Computed values

SiH2I2* → SiH2I* + I* elementary reaction on Si-terminated MnP-type RhSi ((011) facet, axes b < a < c) with an Cl precoverage of 8.8 per nm², 1.58 nm² cell by r²SCAN+rVV10//rev-vdW-DF2 (remark: not checked against measurements) => reaction energy (each species adsorbed separately) -0.98 eV
Na atom inserted into amorphous Sc2O3, charge +1, mean over cells by PBEsol on r²SCAN geometries (remark: not checked against measurements; a learned potential made the glass; a lower path may be missing) => barrier to migrate 10 Å from its lowest site 1.82 eV
α-quartz SiO2 (P3221), S on O's site next to Sn on Si's site, in its lowest form at each charge by hybrid DFT (HSE06) (remark: the supercell may bias an open shell's anisotropy; not checked against measurements) => transition level above the valence band top at a hydrostatic volume change of -1.5% (0/-1) 6.089 eV, transition level above the valence band top at a hydrostatic volume change of +1.5% (0/-1) 6.023 eV, transition level above the valence band top at -2% biaxial strain in the (001) plane (0/-1) 6.123 eV, transition level above the valence band top at -1% strain under uniaxial stress along [100] in the most favourable orientation (0/-1) 6.070 eV, transition level above the valence band top at +1% strain under uniaxial stress along [100] in the most favourable orientation (0/-1) 6.036 eV
gaseous InMe2(CH2SiMe3), name: dimethyl(trimethylsilylmethyl)indium by binary-encounter-Bethe (BEB) theory on Hartree-Fock orbitals with an ωB97M-V threshold (remark: this method missed its lab check) => peak total electron-impact ionization cross section 24.7 Å²
near-interface interstitial H atom in the pseudomorphic In0.5Ga0.5P-on-GaAs(001) stack, 4.2 Å into the GaAs from interface 1, bonded to 1 As + 1 Ga at charge +1, bonded to 1 Ga at charge -1 by hybrid DFT (HSE06) (remark: one site in one model; this method missed its lab check) => transition level above valence band of GaAs (+1/-1) 0.81 eV, transition level below conduction band of GaAs (+1/-1) 0.44 eV, transition level above valence band of In0.5Ga0.5P (+1/-1) 1.17 eV, transition level below conduction band of In0.5Ga0.5P (+1/-1) 0.59 eV
cubic Ni3Al (trinickel aluminide) (Pm-3m), random substitution of aluminum by nickel, 5.8 per 100 lattice sites, or 23% of the Al sites, begun with parallel moments by r²SCAN on PBEsol geometries (remark: any ferromagnetism of this host is weak, and may not be real; this functional tends to overestimate metals' moments) => density of states at the Fermi level 0.73 states/(eV atom)
Ni atom inserted into amorphous Al3O3N, charge +1, Fermi level at mid-gap, mean over cells' lowest sites by HSE06 on r²SCAN geometries (remark: not checked against measurements; a learned potential made the glass; the glass settled further in some cells) => solution energy (against a free Ni atom) -2.46 eV
gaseous PtOCl2(CO)2 by PW6B95-D3(BJ)//ωB97X-D3(BJ) (remark: the singlet is spin-contaminated, so the true gap may be twice this; a species has a lower, rearranged form; strong spin-orbit coupling is left out) => energy of the singlet relative to the triplet 8.0 kJ/mol